Simulation summary

Within PBEsol on rescaled r2SCAN geometries, cleavage fracture along a (111) sheet of Li_i defects in carbon [Fd-3m, cubic] (4.56 Li per nm² or 1 per 4 primitive cells of the plane, neutral cell, cut between atomic planes 1.54 Å apart) (remark: not checked against measurements; may be of another magnetic state; may depend on the slab's thickness; less certain, as the guest may lift the face's reconstruction) is found to have a segregation energy per Li atom from the bulk to the relaxed fracture surface (negative for an embrittler) of -7.83 eV, a relative change in relaxed work of separation with respect to the pure crystal of -74.5 % and a relaxed work of separation W_sep (both surfaces combined) of 1.963 J/m².